{"compound": "monoclinic In3Al2Sb5", "space_group": "Cm", "system": "neutral Al-on-In antisite defect (site 1 of 2), 30-atom cell", "method": "r2SCAN", "average outward displacement of the defect's nearest neighbors [Å]": -0.124, "maximum atomic displacement in the host lattice [Å]": 0.135}
{"compound": "monoclinic K2SCl6(110)", "space_group": "C2/m", "system": "11.1 Å film", "method": "HSE06", "surface energy per unit area [J m⁻²]": 0.1}
{"compound": "trigonal RaCd2P2(11-20)", "space_group": "P-3m1", "system": "8.8 Å film", "method": "r2SCAN", "ionisation energy [eV]": 3.8}
{"compound": "tetragonal La2Sc2Ge2N(100)", "space_group": "I4/mmm", "system": "8.7 Å film", "method": "HSE06", "mean density of states in a window of roughly ±0.2 eV centred on EF [states/eV per atom]": 0.480}